First-principles data

HSE06 run on rhombohedral ScAuS2 (space group #166) finished: calculated smallest direct gap = 2.245 eV, hole mass (harmonic mean over directions) = 0.502 m_e
HSE06+D3(BJ) run on CH6N3O4Re (space group P-1), at 4 GPa finished: calculated smallest direct gap = 4.501 eV, median energy of the optical transitions = 9.525 eV